Simulation summary

According to MS2, α-WC has an E_f of -0.10 eV/atom. When it is measured, the formation enthalpy is -38.07 kJ/mol (298 K).
At the HSE06, corrected for spin-orbit coupling level, HgIn2Te4 [I-42m] shows an E_f of -0.42 eV/atom.